rVV10 run on orthorhombic bismuth telluride (space group Pnma), atomically thin sheet, 2 layers finished: cleavage energy E_cl = 0.5 J/m^2
MACE-MPA-0 (machine-learned potential) run on Zr4C3P (space group R-3m) finished: B_0 = 202 GPa
WC run on LaPtAs (space group I41md), (110) surface, 8.9 Å film (remark: doubtful: it includes the strain energy of another functional's geometry) finished: E_surf = 1.2 J/m^2
HSE06 hybrid DFT run on monoclinic Y₆SbP₂S₃ (space group C2/m) finished: DOS near E_F (about ±0.4 eV) = 0.260 states/eV per atom, arithmetic mean of the Voigt and Reuss shear moduli = 56.21 GPa, Young's modulus (Voigt–Reuss–Hill average) = 138.2 GPa, ν_VRH = 0.230
HSE06 hybrid DFT run on tetragonal Ca-Au-Bi compound CaAuBi₂ (space group P4/nmm), (101) slab, 12.6 Å film finished: DOS near E_F (about ±0.2 eV) = 0.312 states/eV per atom
GGA-PBEsol run on monoclinic SrCuNiF₆ (strontium copper nickel fluoride) (space group C2), (100) slab, 8.1 Å film finished: total magnetic moment per atom = 0.3 μB per atom
SevenNet-0 (machine-learned potential) run on orthorhombic TiSb₄ (titanium antimonide) (space group Cmmm) finished: θ_D from elastic constants = 148.1 K
GGA-PBEsol run on Cd8O2Se5S (space group P1) finished: average volume per atom = 24 Å³/atom
r2SCAN meta-GGA run on tetragonal Cs₄CrTe₄ (cesium chromium telluride) (space group I4̄2m), (110) slab, 5.3 Å film finished: E_surf = 0.2 J/m^2
r2SCAN meta-GGA run on TaCo₂NiSi₅ (tantalum cobalt nickel silicide), (112̄0)-cut slab, about 8 Å thick (on the ordered crystal's own axes), with Ru for the outermost Co finished: vacuum work function = 4.8 eV
PET-OMAD-S (machine-learned potential) run on trigonal CsCdBiBr₆ (cesium cadmium bismuth bromide) (space group P312) finished: average volume per atom = 40 Å³/atom
SCAN+rVV10 run on monoclinic PtPdNi₂Ge₄ (platinum palladium nickel germanide) (space group Pm) finished: DOS near E_F (about ±0.4 eV) = 0.297 states/eV per atom
HSE06 hybrid DFT run on monoclinic PbCd₃S₄ (lead cadmium sulfide) (space group Cm) finished: computed bandgap energy = 2.0 eV
GGA-PBEsol run on SrSc4Zn5 (space group P4/mmm) finished: DOS near E_F (about ±0.2 eV) = 0.829 states/eV per atom, arithmetic mean of the Voigt and Reuss shear moduli = 39.83 GPa, Young's modulus (Voigt–Reuss–Hill average) = 99.95 GPa, elastic stiffness constant C11 = 97.72 GPa, elastic stiffness constant C12 = 51.91 GPa, elastic stiffness constant C13 = 51.57 GPa
optB88-vdW run on triclinic Zr₂WTiTe₈ (zirconium tungsten titanium telluride) (space group P1̄), Ta on the Zr site, 1 in 6 (remark: doubtful: it includes the strain energy of another functional's geometry) finished: substitution energy = 1.7 eV
HSEsol run on GdLa2O3, (10-10) film, about 9 Å thick (on the ordered crystal's own axes) finished: computed bandgap energy = 0.0 eV